Calculations on AgBrI2Sr (C2, monoclinic) with r²SCAN+D3(BJ) yield a reciprocal of the direction-averaged inverse hole effective mass of 1.737 mₑ.
With AM05, we obtain for AsLuSSe3 (P1, triclinic) (remark: doubtful: the gap is so narrow that the bands may be crossed or inverted) a calculated minimum direct band gap of 0.505 eV.